Compound & Space group & Case & Method & Remark & Result & lab value \\
\hline
ordered Cd0.2Zn0.8Se & I-4 & - & an optimally tuned hybrid (PBE-based, with a spin-orbit correction) & - & computed difference between the minimum direct gap and the fundamental gap with the optimally tuned hybrid functional 0.00 eV & - \\
Y5CuTe4 & I4/m & - & Boltzmann equation in r²SCAN & without scattering by electrons; metallic, and in good metals electrons carry most of the heat; the lattice part leaves out scattering by electrons, so may be too high & maximum-to-minimum directional phonon thermal conductivity ratio at 300 K from the r²SCAN functional 1.75; lattice thermal conductivity along the least conductive direction at 300 K (r2SCAN) 5.35 W/m·K; BTE-calculated mean phonon thermal conductivity κph at 300 K using the r²SCAN functional 6.68 W/m·K & - \\
Pb7SeCl12 & R-3 & - & r²SCAN+rVV10 & - & mass per unit volume 4.77 g/cm3; signed distance to the hull of all other phases (positive above) 102 meV atom⁻¹; cohesive energy of the solid 3.29 eV atom⁻¹ & - \\
YNiGeSi & Cmcm & - & r2SCAN & - & net magnetic moment μ 0.00 μB per atom & - \\
Rh4Pd2In2C & I4/mmm & - & r2SCAN & - & formation energy -0.26 eV atom⁻¹ & - \\
LiLuF4 & I41/a & - & r²SCAN0 & - & computed direct band gap 11.43 eV; mass per unit volume 6.31 g/cm3; signed distance to the hull of all other phases (positive above) -21 meV atom⁻¹ & band gap 10.4 eV (scheelite, single crystal), density 6.15 g/cm³ \\
chalcopyrite LiInTe2 & - & - & HSE06 & - & computed direct band gap 2.29 eV; computed band gap with SOC 2.00 eV; mass per unit volume 4.72 g/cm3; signed distance to the hull of all other phases (positive above) -44 meV atom⁻¹ & band gap 1.5 eV (tetragonal, direct), density 4.87 g/cm³ (tetragonal) \\
Ta6Si5 & Ibam & - & r2SCAN & - & bulk modulus B 217 GPa & - \\
Ru2Ge & Pnma & - & r2SCAN & - & mass per unit volume 11.06 g/cm3; signed distance to the hull of all other phases (positive above) 98 meV atom⁻¹; cohesive energy of the solid 5.57 eV atom⁻¹; N(EF) 0.79 per eV per atom & - \\
(311)-oriented Sr3Ga2O6 surface & Cmc21 & - & r2SCAN & may be polar & surface energy σ 1.04 J m-2 & - \\
Y2Mn2O7 & Fd-3m & - & r²SCAN+U & - & phonon mean free path at 50% cumulative lattice thermal conductivity at 300 K (BTE, r2SCAN+U) 43.5 nm; four-phonon contribution to the total scattering rate of heat-carrying phonons at 300 K (BTE, r2SCAN+U) 15.0 % & - \\
CaV4O10 & Pmm2 & - & Boltzmann equation in the hybrid HSE06 & without scattering by spins & HSE06 anisotropy ratio (max/min) of the lattice thermal conductivity at 300 K 4.08; smallest principal value of the lattice thermal conductivity tensor at 300 K (HSE06) 1.53 W/m·K; mean phonon thermal conductivity at 300 K from Boltzmann transport with the HSE06 hybrid functional 3.89 W/m·K & - \\
Ir2ZrSi & Cmcm & - & isotropic Eliashberg theory in r²SCAN & - & isotropic Migdal–Eliashberg critical temperature 0.7 K & - \\
CdI2-type ZrSe2 & - & - & r²SCAN+rVV10 & - & formation energy -1.57 eV atom⁻¹ & - \\
cubic CdO2 & Pa-3 & - & PBE0 & - & computed direct band gap 3.85 eV; mass per unit volume 6.39 g/cm3; signed distance to the hull of all other phases (positive above) 177 meV atom⁻¹ & - \\
CuAlTe2 & I-42d & temperature: 900, carriers: electrons, doping: 19 & r2SCAN & - & polar optical phonon scattering rate of electrons in the pure crystal at 900 K 69.1 per ps; conduction-band deformation potential 5.4 eV; ε∞ (AMSET input) 8.6; static dielectric constant εs (AMSET input) 10.1; effective polar optical phonon energy 35 meV; longitudinal elastic stiffness given to AMSET 92 GPa & - \\